| Formula | Space group | Method | Remark | Calculated band gap E_g [eV] | experiment |
|---|---|---|---|---|---|
| ErTiSi | P4/nmm, no. 129 | DFT-r2SCAN | 4f levels left out | 0.00 | - |
| Cd₃BeSe₄ | P-43m, no. 215 | G0W0 with spin-orbit coupling | - | 2.27 | - |
| AgCuGa2Se4 | I-4 | an optimally tuned hybrid with spin-orbit coupling | - | 1.53 | - |
| Zn₂TeS | Cm, no. 8 | DFT-HSE06 | - | 2.10 | ZnS0.5Te0.5 (alloy): band gap = 2.36 eV |